DFT results

With r2SCAN meta-GGA, we obtain for tetragonal Sc<sub>3</sub>Ge in P4<sub>2</sub>/n (remark: the magnetic order is undecided) a magnetic moment per atom of 0.37 μ_B/atom.